Calculated properties

When CuV<sub>2</sub>Se<sub>2</sub>S<sub>2</sub> (space group F-43m, #216) is calculated with r²SCAN, the S 3p electron count per atom (filled states) is 4.6 and the S 3p-band center vs. E<sub>F</sub> (occupied states) is -4.48 eV.
When C<sub>5</sub>H<sub>7</sub>O<sub>2</sub>Tl (space group Iba2, #45) is calculated with r2SCAN+rVV10, the C 2p electron count per atom (filled states) is 2.7, the occupied C 2p band center relative to the valence band maximum is -4.86 eV, the O 2p electron count per atom (filled states) is 4.6 and the occupied O 2p band center relative to the valence band maximum is -3.23 eV.
We ran r²SCAN on V<sub>12</sub>AuGe<sub>3</sub> (space group Pmmm, #47) and found that its Ge 4p electron count per atom (filled states) is 3.3 and its Ge 4p-band center vs. E<sub>F</sub> (occupied states) is -3.68 eV.
We ran r2SCAN+rVV10 on C<sub>10</sub>H<sub>15</sub>NO<sub>2</sub>S (space group P2<sub>1</sub>, #4) and found that its N 2p electron count per atom (filled states) is 3.8, its occupied N 2p band center relative to the valence band maximum is -2.88 eV, its S 3p electron count per atom (filled states) is 1.7 and its occupied S 3p band center relative to the valence band maximum is -6.27 eV.
When KCo<sub>2</sub>Se<sub>2</sub> (space group I4/mmm, #139) is calculated with r²SCAN, the K 3p electron count per atom (filled states) is 6.0, the occupied K 3p band center relative to the valence band maximum is -15.04 eV, the Co 3d electron count per atom (filled states) is 7.7, the occupied Co 3d band center relative to the valence band maximum is -2.47 eV, the Se 4p electron count per atom (filled states) is 4.9 and the occupied Se 4p band center relative to the valence band maximum is -4.00 eV.
We ran r2SCAN+rVV10 on Cs<sub>4</sub>N<sub>2</sub>Br<sub>3</sub> (space group C2/c, #15) and found that its Cs 5p electron count per atom (filled states) is 6.0, its occupied Cs 5p band center relative to the valence band maximum is -10.30 eV, its N 2p electron count per atom (filled states) is 3.5, its occupied N 2p band center relative to the valence band maximum is -7.07 eV, its Br 4p electron count per atom (filled states) is 5.8 and its occupied Br 4p band center relative to the valence band maximum is -4.21 eV.
When CsTe2O6 (space group R-3m) is calculated with r²SCAN, the O 2p electron count per atom (filled states) is 4.9 and the occupied O 2p band center relative to the valence band maximum is -3.83 eV.
When MgHfF<sub>6</sub> (space group Fm-3m, #225) is calculated with r²SCAN, the Hf 5d electron count per atom (filled states) is 1.4, the occupied Hf 5d band center relative to the valence band maximum is -2.26 eV, the F 2p electron count per atom (filled states) is 5.6 and the occupied F 2p band center relative to the valence band maximum is -1.33 eV.
When RbRuHCl<sub>6</sub> (space group P-1, #2) is calculated with r2SCAN+rVV10, the Rb 4p electron count per atom (filled states) is 6.0, the occupied Rb 4p band center relative to the valence band maximum is -9.65 eV, the Ru 4d electron count per atom (filled states) is 6.3, the occupied Ru 4d band center relative to the valence band maximum is -3.33 eV, the H 1s electron count per atom (filled states) is 0.5 and the occupied H 1s band center relative to the valence band maximum is -6.95 eV.
We ran r2SCAN+rVV10 on EuPo (space group Fm-3m, #225) and found that its Eu 5d electron count per atom (filled states) is 1.4, its Eu 5d-band center vs. E<sub>F</sub> (occupied states) is -3.86 eV, its Eu 4f electron count per atom (filled states) is 6.9, its Eu 4f-band center vs. E<sub>F</sub> (occupied states) is -0.33 eV, its Po 6p electron count per atom (filled states) is 4.5 and its Po 6p-band center vs. E<sub>F</sub> (occupied states) is -3.04 eV.
We ran r²SCAN on o-Ni<sub>4</sub>B<sub>3</sub> and found that its Ni 3d electron count per atom (filled states) is 8.7, its Ni 3d-band center vs. E<sub>F</sub> (occupied states) is -2.83 eV, its B 2p electron count per atom (filled states) is 2.7 and its B 2p-band center vs. E<sub>F</sub> (occupied states) is -5.65 eV.
We ran r²SCAN on BaCaCuGe<sub>3</sub> (space group Fmmm, #69) and found that its Ge 4p electron count per atom (filled states) is 3.4 and its Ge 4p-band center vs. E<sub>F</sub> (occupied states) is -2.58 eV.
When KLiSb2S4 (space group Cmcm) is calculated with r²SCAN, the K 3p electron count per atom (filled states) is 6.0, the occupied K 3p band center relative to the valence band maximum is -13.91 eV, the Sb 5s electron count per atom (filled states) is 1.9, the occupied Sb 5s band center relative to the valence band maximum is -8.49 eV, the Sb 5p electron count per atom (filled states) is 2.3 and the S 3p electron count per atom (filled states) is 4.8.
When CuNi<sub>2</sub>IrO<sub>6</sub> (space group P1, #1) is calculated with r2SCAN+U, the Cu 3d electron count per atom (filled states) is 9.2, the occupied Cu 3d band center relative to the valence band maximum is -3.71 eV, the Ni 3d electron count per atom (filled states) is 8.2, the occupied Ni 3d band center relative to the valence band maximum is -3.13 eV, the Ir 5d electron count per atom (filled states) is 6.2 and the occupied Ir 5d band center relative to the valence band maximum is -4.77 eV.
We ran r²SCAN on SrMg<sub>2</sub>Ir<sub>2</sub> (space group I4/mmm, #139) and found that its Ir 5d electron count per atom (filled states) is 8.6 and its Ir 5d-band center vs. E<sub>F</sub> (occupied states) is -1.91 eV.
When TlBaMnCl5 (space group C2/c) is calculated with r2SCAN+U+rVV10, the Tl 6s electron count per atom (filled states) is 2.0, the occupied Tl 6s band center relative to the valence band maximum is -2.89 eV, the Tl 6p electron count per atom (filled states) is 0.7, the Ba 5p electron count per atom (filled states) is 6.0, the occupied Ba 5p band center relative to the valence band maximum is -10.94 eV and the Mn 3d electron count per atom (filled states) is 5.2.